Simulation summary

Ag₂CdSiS₄ in I4̄2m, conduction electrons by r2SCAN + spin-orbit coupling -> 600 K Seebeck coefficient when doped to 1e+18 carriers per cubic centimeter -392 μV/K, 600 K Seebeck coefficient when doped to 1e+19 carriers per cubic centimeter -203 μV/K, 600 K Seebeck coefficient when doped to 1e+20 carriers per cubic centimeter -68 μV/K